Simulation summary

LaNi$_{12}$B$_{6}$ in Cmc2$_{1}$ by r2SCAN, for its lowest face -> surface energy 2.18 J/m^2, electron work function 4.13 eV
NiIrO$_{4}$ in Cmmm by r2SCAN, for its lowest face -> surface energy 0.77 J/m^2, electron work function 6.83 eV